Computed values

r2SCAN+rVV10 gives a single Ir adatom on monolayer 1T-PtSe2 (remark: this method missed its lab check on metal adatoms; one such structure, met by chance) a free-atom-referenced adsorption energy once the atom has entered or restructured the surface of -4.475 eV.
r2SCAN+rVV10 gives a Nb monomer at a close-packed step on Al(100) (remark: this method missed its lab check on metal adatoms; functionals disagree on its spin; one such structure, met by chance) a free-atom-referenced adsorption energy once the atom has entered or restructured the surface of -6.498 eV.
RPBE gives a single Re adatom on Ni(100) (remark: the same calculation in r2SCAN+rVV10 missed its lab check on metal adatoms; one such structure, met by chance) a free-atom-referenced adsorption energy once the atom has entered or restructured the surface of -5.661 eV.